Computed values

Crystal & Case & Theory & Remark & Molecular ΔE$_{ads}$ (negative for binding) [eV] \\
\hline
amorphous HfO2 with 6.7 OH per nm² & trimethoxy(propyl)silane adsorbed, 1.19 nm² cell & rev-vdW-DF2//r²SCAN+rVV10 & not checked against measurements; one patch of a glass that a learned potential made & -1.20 \\